DFT results

Q: What does r2SCAN+rVV10 give for the reaction SiHCl3 → SiHCl2* + Cl* on non-crystalline Al<sub>2</sub>O<sub>3</sub> with 7.2 surface OH groups per square nanometer (supercell area of 1.11 nm²) (remark: this method missed its lab check on barriers; one patch of a glass that a learned potential made; other bonds change too; the slab has a lower form)?
A: The energy of the transition state with respect to the separated reactants is -0.84 eV.

Task: estimate the optB88-vdW//r2SCAN+rVV10 result for the reaction N-H* + Hf(MeCp)2Me(OMe) → N-Hf(MeCp)2Me* + MeOH (Hf(MeCp)2Me(OMe) = methoxo(methyl)bis(methylcyclopentadienyl)hafnium) at a full inhibitor layer of acetylacetone (enol) (bound by Hacac + NH2* → C5H7O2* + NH3; 3.4 per nm²) on amorphous Si3N4 with 4.3 NH2 and 4.3 NH per nm² (1.16 nm² cell) (remark: not checked against measurements; from a constrained structure, not a true saddle; its edge-sharing tetrahedra may be unusually reactive; one patch of a glass that a learned potential made; the slab has a lower form).
Answer: energy of the transition state with respect to the separated reactants 7.53 eV, reaction barrier from the adsorbed state 8.55 eV and E<sub>TS</sub>(inhibited) − E<sub>TS</sub>(uninhibited), each at its best site 7.77 eV

Task: estimate the optB88-vdW//r2SCAN+rVV10 result for the reaction O-H* + Hf(NMe2)4 → O-Hf(NMe2)3* + HNMe2 (Hf(NMe2)4 = tetrakis(dimethylamido)hafnium) at a full inhibitor layer of hexanethiol (bound by HexSH + OH* → C6H13S* + H2O; 4.2 per nm²) on non-crystalline HfO<sub>2</sub> with 6.7 surface OH groups per square nanometer (supercell area of 1.19 nm²) (remark: not checked against measurements; a higher saddle may lie on the way; one patch of a glass that a learned potential made; the top may be a constrained point on the way into the layer).
Answer: energy of the transition state with respect to the separated reactants 2.03 eV and E<sub>TS</sub>(inhibited) − E<sub>TS</sub>(uninhibited), each at its best site 4.05 eV

Q: What does HSE06-D3(BJ)//r2SCAN+rVV10 give for the reaction O-[C3H9Si]* + ZnEt2 → O-ZnEt* + [C3H9Si]Et (ZnEt2 = diethylzinc) at a full inhibitor layer of (dimethylamino)trimethylsilane (bound by SiMe3(NMe2) + H* → SiC3H9* + C2H7N; 2.8 per nm²), less one molecule per cell, on non-crystalline SiO<sub>2</sub> with 4.1 surface OH groups per square nanometer (supercell area of 1.45 nm²) (remark: not checked against measurements; one patch of a glass that a learned potential made; the slab has a lower form)?
A: The energy of the transition state with respect to the separated reactants is 1.58 eV, the reaction barrier from the adsorbed state is 2.35 eV, the reaction energy to the adsorbed products, relative to the separated reactants is -0.47 eV and the net reaction energy with reactants and products at infinite separation is 0.19 eV.

Task: estimate the optB88-vdW//r2SCAN+rVV10 result for the reaction Mo(NtBu)2(NMe2)2 → Mo(NtBu)2(NMe2)* + NMe2* (Mo(NtBu)2(NMe2)2 = bis(tert-butylimido)bis(dimethylamido)molybdenum) at a full inhibitor layer of butanal (bound by butanal → C4H7O* + ½ H2; 5.9 per nm²), less one molecule per cell, on clean Mo(110) surface (supercell area of 1.54 nm²) (remark: not checked against measurements; a structure isn't fully relaxed; from a constrained structure, not a true saddle).
Answer: energy of the transition state with respect to the separated reactants 4.14 eV, reaction barrier from the adsorbed state 5.15 eV and E<sub>TS</sub>(inhibited) − E<sub>TS</sub>(uninhibited), each at its best site 8.16 eV

Task: estimate the r2SCAN+rVV10 result for the reaction [C2H3O2]* + MoCp2H2 → H* + [C2H3O2]MoH(C5H5)2* (MoCp2H2 = bis(cyclopentadienyl)dihydridomolybdenum) at a full inhibitor layer of acetic acid (bound by AcOH → C2H3O2* + ½ H2; 7.4 per nm²) on clean W(110) surface (supercell area of 1.48 nm²) (remark: not checked against measurements; from a constrained structure, not a true saddle).
Answer: energy of the transition state with respect to the separated reactants 8.80 eV and reaction barrier from the adsorbed state 9.31 eV

Q: What does rev-vdW-DF2//r2SCAN+rVV10 give for the reaction [C2H6N]* + Ru(EtCp)2 → EtCp* + [C2H6N]Ru(EtCp) (Ru(EtCp)2 = bis(ethylcyclopentadienyl)ruthenium) at a full inhibitor layer of bis(dimethylamino)dimethylsilane (bound by SiMe2(NMe2)2 → SiC4H12N* + C2H6N*; 1.1 per nm²) on clean TiN(100) (supercell area of 1.78 nm²) (remark: not checked against measurements; from a constrained structure, not a true saddle)?
A: The energy of the transition state with respect to the separated reactants is 3.57 eV and the reaction barrier from the adsorbed state is 4.22 eV.

Task: estimate the r2SCAN on r2SCAN+rVV10 geometries result for the reaction Si-CH3 + HF → Si-F + CH4 of one molecule with one Si-CH3 bond in Si<sub>30</sub>C<sub>10</sub>O<sub>55</sub>H<sub>30</sub> supercell representing OSG (SiCOH) with 1 terminal methyl per 3 Si (scission of a representative 1.83 Å bond, with 3 O and 1 C around the attacked silicon and 3 H and 1 Si around the leaving carbon, whose other bonds lie 110°, 110° and 112° from it) (remark: barely checked against measurements; the glass is a bond-switching model; probably about 0.2 eV too low, to judge by coupled cluster on molecules).
Answer: E(TS) − E(free molecule) − E(empty glass) 1.50 eV and activation energy relative to the molecule's lowest-energy state next to the bond 1.86 eV